DFT results

AM05 run on Ga2MnSn6 (#189) (remark: not the ground state) finished: magnetization M = 0.24 Bohr magnetons per atom